crystal & space group & case & theory & remark & result \\
\hline
VN & P$\bar{6}$m2 & Ir in solid solution, chemical potentials bounded by the elemental phases or spontaneous vacancy formation, competing compounds not considered & optB86b-vdW on r2SCAN geometries & the same calculation in r2SCAN missed its lab check; may not be converged with the cell's size; this route is in doubt & equilibrium activation energy for diffusion by the N vacancy mechanism, relative to its most stable site (V-rich limit) 5.57 eV; equilibrium activation energy for diffusion by the N vacancy mechanism, relative to its most stable site (N-rich limit) 13.77 eV \\
polar Pca2₁ phase of ZrO$_{2}$ with 12.5 cat.% Y and compensating vacancies on 3.12% of O sites & - & (001) growth plane, 0% biaxial strain, disorder represented by a single quasi-random Zr$_{28}$Y$_{4}$O$_{62}$ supercell & HSE06 on r2SCAN+rVV10 geometries & not checked against measurements; a more distorted form of the stress-free polar phase is lower & theoretical electronic band gap (counting any defect levels) 5.0 eV \\